Simulation summary

Within HSE, Au on Si's site next to a vacancy of Si in diamond cubic Si (space group Fd-3m) is found to have a binding energy of the complex for Au_Si′ + V_Si× -> (Au_Si–V_Si)′ (energy cost of separating the pair) of 3.86 eV.
F on O's site next to Y on Hf's site in HfSiO4 (space group I41/amd) was studied in HSE, where its binding energy of the complex for F_O• + Y_Hf× -> (F_O–Y_Hf)• (energy cost of separating the pair) equals 0.33 eV and its binding energy of the complex for F_O• + Y_Hf′ -> (F_O–Y_Hf)× (energy cost of separating the pair) equals 0.62 eV.
Within HSE, Ga on As's site next to In on Ga's site in zinc-blende GaAs (space group F-43m) is found to have a binding energy of the complex for Ga_As• + In_Ga× -> (Ga_As–In_Ga)• (energy cost of separating the pair) of 0.07 eV, a binding energy of the complex for Ga_As× + In_Ga× -> (Ga_As–In_Ga)× (energy cost of separating the pair) of 0.16 eV, a binding energy of the complex for Ga_As′ + In_Ga× -> (Ga_As–In_Ga)′ (energy cost of separating the pair) of 0.09 eV and a binding energy of the complex for Ga_As′′ + In_Ga× -> (Ga_As–In_Ga)′′ (energy cost of separating the pair) of -0.11 eV.
A F atom occupying an O lattice site neighboring a W atom occupying an In lattice site (F_O–W_In) in InGaZnO₄ (IGZO) (space group P2/m) (ordered alloy) was studied in PBE0, where its binding energy of the complex for F_O• + W_In•• -> (F_O–W_In)••• (energy cost of separating the pair) equals -0.54 eV and its binding energy of the complex for F_O• + W_In• -> (F_O–W_In)•• (energy cost of separating the pair) equals -0.37 eV.
A F atom occupying an O lattice site neighboring a Sn-site vacancy (F_O–V_Sn) in rutile stannic oxide (space group P4₂/mnm) was studied in r²SCAN (remark: F_O–v_Sn can rearrange into a lower defect; v_Sn can rearrange into a lower defect), where its binding energy of the complex for F_O• + V_Sn′′′ -> (F_O–V_Sn)′′ (energy cost of separating the pair) equals 2.42 eV.
Ga on Ge's site next to Si on Ge's site in rutile GeO2 (space group P42/mnm) was studied in PBE0, where its binding energy of the complex for Ga_Ge× + Si_Ge× -> (Ga_Ge–Si_Ge)× (energy cost of separating the pair) equals 0.16 eV and its binding energy of the complex for Ga_Ge′ + Si_Ge× -> (Ga_Ge–Si_Ge)′ (energy cost of separating the pair) equals 0.05 eV.
Within HSE, a Mg atom occupying a Ga lattice site neighboring the Ga self-interstitial (Mg_Ga–Gaᵢ) in wurtzite gallium(III) nitride (remark: Mg_Ga–Ga_i(+2) has rearranged away from the named sites) is found to have a binding energy of the complex for Fermi energy at the valence band edge (energy cost of separating the pair) of 3.84 eV, a binding energy of the complex for Fermi energy at mid-gap (energy cost of separating the pair) of 3.97 eV, a binding energy of the complex for Fermi energy at the conduction band edge (energy cost of separating the pair) of 1.57 eV and a binding energy of the complex for neutral pair from neutral constituents (energy cost of separating the pair) of 4.64 eV.
A Sn atom occupying a Ga lattice site neighboring a Ti atom occupying a Ga lattice site (Sn_Ga–Ti_Ga) in monoclinic gallia was studied in r²SCAN, where its binding energy of the complex for Sn_Ga• + Ti_Ga• -> (Sn_Ga–Ti_Ga)•• (energy cost of separating the pair) equals -0.36 eV and its binding energy of the complex for Sn_Ga• + Ti_Ga× -> (Sn_Ga–Ti_Ga)• (energy cost of separating the pair) equals 0.02 eV.